Simulation summary

Q: What does DFT (r2SCAN) give for Cs$_{3}$BrI$_{2}$ (space group P$\bar{3}$m1)?
A: The atomic volume is 55.5 Å³/atom.